DFT results

According to r²SCAN, an O atom (bonded to 3 In and 1 Ga; 3.34 Å from the defect) at interstitial H (charge +1; as a hydroxyl; nearest metals Zn at 2.4 Å, Zn at 2.5 Å, In at 2.6 Å, In at 2.8 Å and Ga at 3.3 Å) in amorphous InGaZnO<sub>4</sub> generated with a cooling rate of 3 K/ps (remark: such values missed their lab check; a learned potential made the glass) has a NQCC C_Q for ¹⁷O of 2.91 MHz and a quadrupolar asymmetry parameter η<sub>Q</sub> of 0.66.